First-principles data

compound & symmetry & system & functional & remark & computed electronic band gap [eV] & lab value \\
\hline
La$_{2}$NiGaO$_{6}$ & C2/m, monoclinic & AFM, alternating (110) planes & HSE & - & 2.06 & - \\
CoI$_{3}$ & C2/m, monoclinic & -0.8% uniaxial deformation along [010] & SCAN0 & - & 2.50 & - \\
C10H9N3 & P-1 & at 0.5 GPa & HSE06+D3 & - & 3.53 & - \\
HfSTe & Aem2, orthorhombic & under +6.75% shear between [001] and [010] & HSE06+D3(BJ) & - & 0.00 & - \\
Tl$_{2}$CuAuI$_{6}$ & I4/mmm, tetragonal & - & HSE & doubtful: two programs disagree under PBEsol & 1.14 & - \\
BaCaHg$_{2}$Bi$_{4}$ & Imma, orthorhombic & - & HSE & - & 0.00 & - \\
bismuthinite (Bi$_{2}$S$_{3}$) & Pnma, orthorhombic & -3% uniaxial deformation along [001] & r²SCAN+D3(BJ) & - & 1.58 & unstrained Bi2S3 (Pnma): band gap = 1.3 eV (298 K) \\
MgHg2Be2S5 & I-4m2 & on the lattice of MgHg2Be2Se5 & r²SCAN & - & 1.34 & - \\